Calculated properties

| Crystal | Space group | System | Functional | Nearest-neighbor distance averaged over all atoms [Å] | Geometric slab thickness excluding atomic radii [Å] | Shortest interatomic distance [Å] |
|---|---|---|---|---|---|---|
| RaCa2As2 | No. 164 | (10-11) facet, thickness t = 11.2 Å | HSE | 3.046 | 9.444 | 2.907 |